First-principles data

r2SCAN predicts that an O vacancy near the interface of amorphous HfO2 on amorphous InGa3Zn2O8 (5.0 Å into the amorphous InGa3Zn2O8 from interface 2, at a site bonded to 2 Ga + 1 In) (remark: one site in one model; a metastable level in HSE06; the glass itself may hold the carrier; includes a wider rearrangement of the stack; the same calculation in HSE06 missed its lab check) has a Fermi level above the amorphous InGa3Zn2O8 VBM at which charge states +1 and 0 have equal formation energy of 1.11 eV.

HSE06 gives V_O defect in the interface region of a-Al2O3 on a-InGa3Zn2O8 (a-Al2O3 side, 4.2 Å from interface 1, site with 4 Al nearest neighbors) (remark: one site in one model; one charge is only metastable; a lower structure may be missing; this method missed its lab check) a Fermi level above the amorphous InGa3Zn2O8 VBM at which charge states +2 and +1 have equal formation energy of 4.41 eV, a trap level (+2/+1) below EC of a-InGa3Zn2O8 of -1.55 eV, a Fermi level above the amorphous Al2O3 VBM at which charge states +2 and +1 have equal formation energy of 4.07 eV, a trap level (+2/+1) below EC of a-Al2O3 of 1.36 eV, a Fermi level above the amorphous InGa3Zn2O8 VBM at which charge states +2 and 0 have equal formation energy of 3.84 eV and a trap level (+2/0) below EC of a-InGa3Zn2O8 of -0.97 eV.